First-principles data

Compound & Case & Theory & Remark & Vacuum level at the polarization's positive face minus that at its negative face [eV] \\
\hline
unsupported 8-cation-layer (001) slab cleaved from ferroelectric o-HfO$_{2}$ (Pca21) & 1 O²⁻ relocated to the positive face from the negative face for every 52 Å², 1 by 2 surface cell, polar direction parallel to c & LDA on r2SCAN+rVV10 geometries & not checked against measurements & -0.35 \\
unsupported 4-cation-layer (011) slab cleaved from ferroelectric o-Hf$_{0.5}$Zr$_{0.5}$O$_{2}$ (Pca21) & c-axis polarization, alternating hafnium and zirconium planes, uptake of 3 H$_{2}$O per face, negative face gaining 1 H⁺ from the positive face, both per 37 Å² cell & r2SCAN+rVV10 & not checked against measurements; some molecules are loosely bound and turn easily; sensitive to the arrangement of H & 0.26 \\